Calculated properties

| crystal | space group | functional | bulk modulus K [GPa] |
|---|---|---|---|
| Hf2PtSi2 | Immm | DFT-PBEsol | 188 |